Compound; System; Method; Remark; Result
mono-Cl-terminated Si(100)-(2×1) (one Cl bonded to each dimer atom); etch step Cl2(g) → Cl (held as an anion, near the surface but with no covalent bond to it) + Cl (on the site's own Si and its neighbour Si), with the surface's Si-Si (the named bond) parted (the first reaction of Cl2 near the Si-Si dimer bond of (*Si)2(*SiCl)SiCl), 1.18 nm^2 surface supercell; HSE06-D3(BJ)//r2SCAN+rVV10; "r2SCAN+rVV10 missed its lab check on barriers; another bond may react more easily"; "intrinsic activation energy (relative to the adsorbed reactant) 0.79 eV; TS energy relative to separated reactants 0.60 eV; reverse barrier 0.64 eV; overall activation energy, taken as the largest climb from any state to a later one 0.79 eV"
clean molybdenum (110) surface; "reaction Mo(C6H6)2 → C12H11Mo* + H* (by C-H scission) at a full inhibitor layer of aniline (bound by aniline → C6H6N* + ½ H2; 2.6 per nm²), simulation cell cross-section 1.54 nm²"; r2SCAN+rVV10; "not checked against measurements; an unconfirmed saddle; the inhibitors move aside, over an unknown barrier"; Ea from the adsorbed state 2.12 eV
α-cristobalite SiO2(101) with single silanols (one OH per surface Si) at 4.9 per nm²; "reaction O-MoCl4* + iPrOH → O-MoCl3(OiPr)* + HCl (co-reactant's ligand exchange; following O-H* + MoCl5 → O-MoCl4* + HCl; the grafted Mo is bonded to one O of the surface), periodic surface cell, 1.63 nm²"; HSE06-D3(BJ)//r2SCAN+rVV10 with a ωB97M-V cluster correction; r2SCAN+rVV10 missed its lab check on barriers; "activation barrier from the adsorbed state 0.97 eV; transition state energy with respect to the isolated reactants -0.18 eV; Ea,rev (from adsorbed products) 0.07 eV; Ea,overall incl. desorption (largest energy increase from any state to a later one) 1.19 eV"
(-111) surface of hydroxylated monoclinic HfO2, 2.3 bridging and 2.3 terminal OH/nm²; etch step *Hf + *OH + HF(g) → *Hf-F + H2O(g) (HF turning OH into H2O), 1.31 nm^2 surface supercell; HSE06-D3(BJ)//r2SCAN+rVV10; "not checked against measurements; a barrierless path may exist; a higher saddle may lie on the way; a lower path may exist; the saddle covers only a later part of the step"; "transition-state energy relative to the initial state of the path 0.11 eV; TS energy relative to separated reactants -1.35 eV"
monolayer MoS2, with one top S in 16 missing; etch step HF(g) → F (on 1 Mo) + H (on 2 Mo) (HF splitting its H-F bond, starting over Mo and S), supercell cross-section 1.40 nm²; RPBE//r2SCAN+rVV10; not checked against measurements; "energy barrier from the adsorbed reactants to the transition state 0.87 eV; barrier height relative to the separated reactants 0.90 eV; reverse barrier 0.29 eV"
beta-Si3N4 (0001) surface bearing 6.0 NH2 and 6.0 NH per nm²; etch step (*N)2(*NH)Si(NH2) + H2O(g) → (*N)2(*NH)Si(OH) + NH3(g) (H2O replacing NH2), 1.50 nm^2 surface supercell; r2SCAN+rVV10; this method missed its lab check on barriers; "intrinsic activation energy (relative to the adsorbed reactant) 1.57 eV; TS energy relative to separated reactants 1.12 eV; reverse activation barrier relative to the adsorbed products 2.13 eV"
hydroxylated α-Al2O3(0001) surface (15.3 bridging OH nm⁻²); reaction O-H* + ZrCp(NMe2)3 → O-Zr(C5H5)(NMe2)2* + HNMe2 (first ligand exchange), periodic surface cell, 1.37 nm²; RPBE//r2SCAN+rVV10; r2SCAN+rVV10 missed its lab check on barriers; "activation barrier from the adsorbed state 1.78 eV; transition state energy with respect to the isolated reactants 2.56 eV; Ea,rev (from adsorbed products) 0.35 eV"
otherwise H-passivated Si(001)-2×1 surface; "reaction SiH3CH3(g) → SiH2CH3* + H* (dissociative adsorption; SiH2CH3 goes to the Ge atom and H to the Si atom) at the two atoms of one dimer (bare Si and bare Ge), periodic surface cell, 2.36 nm²"; rev-vdW-DF2//r2SCAN+rVV10; r2SCAN+rVV10 missed its lab check on barriers; "activation barrier from the adsorbed state 0.40 eV; transition state energy with respect to the isolated reactants -0.08 eV; reverse barrier 1.83 eV"
clean tungsten (110) surface; "reaction AcOH → OAc* + H* (by O-H scission; AcOH = acetic acid), simulation cell cross-section 1.13 nm²"; r2SCAN+rVV10; "this method missed its lab check on barriers; the adsorbed molecule has a nearly broken bond"; Ea from the adsorbed state 0.99 eV
Ge(111) surface covered with adsorbed hydrogen; "reaction Ge2H6(g) + H* → GeH3* + GeH4(g) (exchange with a surface group; the molecule's Ge atom gives one of its own H atoms to the leaving group, and takes the surface's) at a surface Ge atom, periodic surface cell, 1.25 nm²"; ωB97M-V//r2SCAN+rVV10; "not checked against measurements; the saddle covers only part of the step"; "activation barrier from the adsorbed state 1.65 eV; transition state energy with respect to the isolated reactants 1.37 eV; Ea,rev (from adsorbed products) 1.86 eV; Ea,overall incl. desorption (largest energy increase from any state to a later one) 1.65 eV"
bare TiN(100) slab; "reaction HBpin → C6H12BO2* + H* (by C-H scission, with the H going to the surface's N; HBpin = pinacolborane), simulation cell cross-section 1.16 nm²"; rev-vdW-DF2//r2SCAN+rVV10; r2SCAN+rVV10 missed its lab check on barriers; "Ea from the adsorbed state 1.39 eV; TS energy relative to separated reactants -0.06 eV"